compound  space group  case  method  remark  result
gaseous ReOF  -  name: fluorooxorhenium  ωB97M-V//ωB97X-D3(BJ)  the singlet is spin-contaminated, so the true gap is probably about twice this  triplet-to-singlet electronic energy change 0.39 eV
diamond cubic elemental silicon  #227  Au(Si)–N(Si) center, charge 0, spin 1, about C3v symmetry, nucleus: Si with 4 Si at 2.36 Å, 5.9 Å from the atom with the most spin, mean of 3 alike  DD-PBE0 on HSE06 geometries  the ground state is unsure; the isotropic part lacks core polarization  ²⁹Si Fermi contact term -5.81 MHz; b(²⁹Si) (A∥ = a + 2b) -1.39 MHz
perovskite phase of SrTiO3  -  I4cm phase in a (001) film epitaxially constrained to the SrVO3 lattice, pseudocubic setting with a ≤ b  DFT-PBEsol  the same calculation in PBEsol on the r2SCAN+rVV10 structure missed its lab check  a-axis high-frequency permittivity ε∞ 6.22; electronic dielectric constant ε∞ along b 6.22; c-axis electronic dielectric constant 5.72
reaction Al(CH3)3I* + Cu* → Al(CH3)2I* + Cu(CH3)* on Al-terminated θ-CuAl2(001)  -  -  r²SCAN+rVV10//rev-vdW-DF2  this method puts whole depositions too far uphill; the surface itself rearranges  surface reaction energy ΔE, each adsorbate in its own cell -0.31 eV
m-Nb12O29  -  -  optB88-vdW//rev-vdW-DF2  not checked against measurements; has imaginary modes; open d shells are described poorly without a U  heat of formation at 298 K from solid niobium and O2 gas at 1 bar, with harmonic phonons -2.877 eV per atom
layered hexagonal (held flat) GaN with Lu on 25% of the cation sites  -  stress-free, one quasi-random Ga36Lu12N48 cell  r²SCAN+rVV10  not checked against measurements  total energy difference with respect to the wurtzite phase 297.6 meV per formula unit
an isolated pair of neutral Fe and W atoms  -  lowest electronic state found, relative to the separate atoms  scalar-relativistic PBE0  not checked against measurements  potential energy of interaction with the atoms 0.3 Å apart 10521.3 eV; potential energy of interaction with the atoms 0.35 Å apart 6969.8 eV; potential energy of interaction with the atoms 0.4 Å apart 4708.3 eV; potential energy of interaction with the atoms 0.45 Å apart 3272.2 eV; potential energy of interaction with the atoms 0.5 Å apart 2338.8 eV; potential energy of interaction with the atoms 0.6 Å apart 1257.8 eV
Pb2ZrTiO6  R3m  Ru on Ti's site  r²SCAN with HSE06 band edges  -  ZPL position for electron capture by a center of charge +1 2.03 eV; relaxation energy E_rel (electron capture, initial charge +1) 0.62 eV; mean energy of the phonons coupled to electron capture by a center of charge +1 75 meV; lower-bound Huang-Rhys factor for capture of an electron by the defect with charge +1 8.3; classical electron capture barrier for charge state +1 0.80 eV; full width at half maximum of the emission band at 300 K for electron capture at charge +1 0.54 eV